Calculated properties

| Crystal | Case | Method | Remark | Result |
|---|---|---|---|---|
| thermal ALD of Ni onto the Ni(111) surface, NiCp(NO) pulse, then O2 pulse, then NH3 pulse | doses: 10 Pa for 2 s then 100 Pa for 10 s then 100 Pa for 10 s, with 5 s purges | a mean-field microkinetic model on r2SCAN+rVV10//rev-vdW-DF2 (worse than guessing on published processes) | this model missed its lab check; the model has no sink for the precursor's carbon, so any that stays limits growth; saturation is unsure, as dense layers rebuild the surface; no growth of Ni, with solid NiO favoured; that may be false, as this functional puts deposition too far uphill | net areal density of Ni atoms added per cycle at 100 °C 0.00 atoms/nm² |
| thermal ALD of NiSi on Ni/Si-terminated NiSi(010) (axes b < a < c) from Ni(iPr-amd)2, then SiHCl3, then H2 | doses: 10 Pa for 2 s then 100 Pa for 10 s then 100 Pa for 10 s, with 5 s purges, iPr-amd: N,N'-diisopropylacetamidinate | a mean-field microkinetic model on optB88-vdW//rev-vdW-DF2 (worse than guessing on published processes) | this model missed its lab check; growth from the precursor alone may be false; the precursor already loosens a ligand as it lands; the model has no sink for the precursor's carbon, so any that stays limits growth; some by-products' volatility is assumed; saturation is unsure, as dense layers rebuild the surface; self-limited growth, off the film's composition | net areal density of Ni atoms added per cycle at 400 °C 0.36 atoms/nm²; net areal density of Si atoms added per cycle at 400 °C 0.13 atoms/nm² |